Calculated properties

We ran r2SCAN+rVV10 on C6H8Cl2N2Pt (P2/c) and found that its Cl quadrupolar coupling constant C_Q (absolute value) is 34.3 MHz and its position of the highest-frequency peak in the chlorine NQR spectrum is 17.2 MHz.